Calculated properties

- elementary step SiHCH$_2$CHCH$_2$* → CH$_2$CHCH$_2$* + SiH* on Si-terminated IrSi(011) (b < a < c setting): r2SCAN+rVV10//rev-vdW-DF2 (remark: not checked against measurements) reaction energy for separately adsorbed reactants and products 0.19 eV
- gas-phase dissociative electron attachment e⁻ + SiMe3(O2CH) → SiMe2(O2CH) + CH3⁻: B2GP-PLYP-D3(BJ)//ωB97X-D3(BJ) (remark: not checked against measurements) thermochemical threshold at 0 K 3.96 eV
- HfO$_2$ in P2$_1$/c, baddeleyite-type, a < b < c setting, β = 100°, uniaxial strain ⊥ (001), no lateral cell relaxation: DFT-r2SCAN (remark: not checked against measurements) theoretical strength in uniaxial strain, taken at the first true-stress peak 17.3 GPa, critical engineering strain ε$_c$ at peak tensile stress 6.8 %, ideal-strength-to-longitudinal-modulus ratio (σ$_{ideal}$/M) 0.061
- amorphous-phase Ga$_2$O$_3$, O atom (neighbours Ga at 1.77 Å (which has 4 O), Ga at 1.94 Å (3 O), Ga at 1.95 Å (6 O); 3.23 Å from the defect) at an O vacancy (charge 0; the missing O was bonded to 3 Ga; nearest metals Ga at 1.7 Å, Ga at 1.9 Å, Ga at 3.1 Å, Ga at 3.2 Å and Ga at 3.7 Å), smeared by 1 eV, energy axis anchored to the peak position measured for ZnO: r2SCAN with a full core hole (remark: such values missed their lab check; a learned potential made the glass; includes a lasting rearrangement of the glass) photon energy at which the O K-edge absorption cross section first reaches 0.25 Mb 532.61 eV, O K-edge XAS intensity-weighted average energy (IWAE, 528–548 eV) 539.15 eV, position of the 1st of 3 absorption peaks at the O K edge 535.3 eV, energy of the 2nd of 3 maxima in the oxygen K-edge X-ray absorption spectrum 537.9 eV, O K-edge photoabsorption peak location (no. 3 of 3) 545.9 eV
- otherwise Cl-terminated Si(001)-(2×1), reaction H2O(g) → OH* + H* (dissociative adsorption) at the two atoms of one dimer (bare Si and bare Si), calculated in a cell of 2.36 square nanometers: transition-state theory on HSE06-D3(BJ)//r2SCAN+rVV10 with a ωB97M-V cluster correction (remark: r2SCAN+rVV10 missed its lab check on barriers) log10 of the rate constant (s⁻¹) for reaction from the adsorbed state at 400 °C 9.3, log10 of the rate constant (s⁻¹) for reaction from the adsorbed state at 600 °C 10.1, log10 of the rate constant (s⁻¹) for reaction from the adsorbed state at 800 °C 10.7, log10 of the rate constant (s⁻¹) for reaction from the adsorbed state at 1000 °C 11.0
- absorbed moisture (a single H2O, molecular or as two -OH groups) in low-density amorphous InGaZnO$_4$ at 5.24 g/cc, at a site beside a void where it rests at charge 0 as two hydroxyls, with O bonded to Zn at 2.11 Å, In at 2.19 Å, Zn at 2.23 Å, and O bonded to Zn at 1.95 Å, Zn at 1.95 Å, Fermi level at the conduction band minimum, against water vapour: DFT-r2SCAN (remark: a learned potential made the glass; not checked against measurements, and a related check on crystals missed; without dispersion; one site in one model) defect formation energy E^f[X^q] for q = 0 -1.15 eV
- HexSH adsorbed on amorphous SiO2 with 4.1 F per nm², non-dissociative adsorption, θ = 0.69 nm⁻²: r2SCAN+rVV10 (remark: one small patch, and a learned potential made the glass; the surface is metastable, as it has a lower form) closest nonbonded contact between adsorbate H and surface O 2.40 Å
- hexagonal close-packed Ru, interstitial carbon, in the most stable geometry along its diffusion pathway: RPBE (remark: a rival form or path lies close; the same calculation in PBEsol missed its lab check) relaxation volume 8.1 Å^3
- γ-InSe in R3m, interstitial copper, atoms exchanged with reservoirs of the pure elements: DFT-HSE06 (remark: a lower state may be missing; not checked against measurements) defect formation energy E^f for a mid-gap Fermi level 0.69 eV, energetically most favorable charge state, Fermi level halfway between VBM and CBM 1 e, formation energy at the VBM for charge state +1 0.11 eV
- amorphous Ga-Zn-O with Ga:Zn = 1:5, Zn atom (bonded to 3 O; 3.36 Å from the defect) at interstitial H (charge +1; as a hydroxyl; nearest metals Zn at 2.3 Å, Zn at 2.4 Å, Zn at 2.5 Å, Zn at 2.7 Å and Zn at 2.7 Å): HSE06 on r2SCAN geometries (remark: such values missed their lab check; a learned potential made the glass; includes a lasting rearrangement of the glass) ⁶⁷Zn quadrupolar coupling constant C_Q 53.6 MHz
- Si-terminated C11b MoSi2(112) with a flat, clean surface, cut with its top layer 0.67 Å above the next (Si) layer, primitive surface cell: LAK + Boltzmann transport (remark: the same calculation in r2SCAN missed its lab check on pure metals) 1 - p (0 for a specular surface) 0.752, surface-scattering contribution to the resistivity–thickness product per surface, thick-film limit, averaged over current directions 103.38 μΩ cm nm, thickness-normalized surface resistivity contribution, Δρ·t per surface, thick film, [11$\bar{1}$] current direction 182.71 μΩ cm nm, thickness-normalized surface resistivity contribution, Δρ·t per surface, thick film, [1$\bar{1}$0] current direction 22.05 μΩ cm nm, 1 - p, unrelaxed (0 for a specular surface) 0.756, surface-scattering contribution to the resistivity–thickness product per surface, thick-film limit, for fully diffuse scattering (p = 0) 137.41 μΩ cm nm
- [B(OH)$_3$](aq) + C$_6$H$_6$O$_2$(aq) = [B(C$_6$H$_5$O$_2$)(OH)$_2$](aq) + H$_2$O, ligand, in any protonation state: catecholate: PBE0-D3(BJ)/SMD//B3LYP-D4 with 12 explicit outer waters (remark: not checked against measurements, and ωB97M-V/SMD's mean absolute error on binding constants is 1.8 log units) log K at 25 °C -2.0